1. Cu2HgBrCl2I in P1, -0.8% biaxial strain in the (001) plane: HSE06 average volume per atom 28 A^3/atom